Computed values

DFT (PBE) predicts that the (001) surface of C54 TiGe2 (Fddd) (4.4 Å film) has a surface energy γ of 1.30 J/m².
DFT (PBE) predicts that the (100) facet of TiVO4 (Pmn21) (film 4.4 angstroms in thickness) has a surface energy γ of 1.19 J/m².
SevenNet-0 (machine-learned potential) gives the (110) surface of In2TeSe (P4/mmm) (12.2 Å film) a surface energy γ of 0.06 J/m².
r2SCAN+rVV10 gives the (010) facet of Hf2TiN3 (Immm) (film 8.9 angstroms in thickness) (remark: doubtful: it includes the strain energy of another functional's geometry) a surface energy γ of 2.00 J/m².
r2SCAN+SOC gives the (010) surface of TaNbP2 (Imm2) (6.7 Å film) (remark: doubtful: it includes the strain energy of another functional's geometry) a surface energy γ of 2.78 J/m².
DFT-LDA predicts that the (001) surface of rock-salt ZrN (Fm-3m) (11.5 Å film) (remark: doubtful: it includes the strain energy of another functional's geometry) has a surface energy γ of 1.80 J/m².
PET-MAD-S 1.6 (machine-learned potential) gives the (10-10) facet of HfMoP (P-62m) (film 18.0 angstroms in thickness) a surface energy γ of 2.36 J/m².
MACE-MPA-0 (machine-learned potential) gives the (110) facet of fct iron platinum (film 9.5 angstroms in thickness) a surface energy γ of 2.05 J/m².